Computed values

When Sn3Ni12Fe (P4/mmm, No. 123) is calculated with r2SCAN meta-GGA, the incompressibility is 191 GPa.

When NbTiSbO6 (P-1, No. 2) is calculated with r²SCAN+U, the incompressibility is 115 GPa.